When GaAl2PSb2 (Imm2) is calculated with TM, the electron effective mass is 0.21 m_e.